First-principles data

Ag1 Co1 Zr4 (P4/mcc), (101) facet, 8.3 Å film
functional: GAM
remark: doubtful: it includes the strain energy of another functional's geometry
surface energy per unit area: 1.9 J/m²

CoMnVSi (F$\bar{4}$3m, no. 216), (110) surface plane, 5.9 Å film
functional: vdW-DF
total magnetic moment per atom: 0.1 μ_B/atom